{"formula": "TiAl2", "sg": "Cmmm", "case": "(100) surface, 3.9 Å film", "xc": "EAM (force field)", "surface energy [J m⁻²]": 1.08}
{"formula": "CaHfIrZn", "sg": "F-43m", "xc": "GGA-PBE", "density of states N(E) averaged over approximately EF ± 0.4 eV [states/eV per atom]": 0.547}
{"formula": "monoclinic ReMoSe4", "sg": "Cm", "case": "2D sheet, 2 layers", "xc": "LDA", "workfunction [eV]": 4.48}
{"formula": "orthorhombic zinc silicon nitride", "sg": "Pna21", "xc": "HSE06@PBE", "calculated band gap [eV]": 4.87}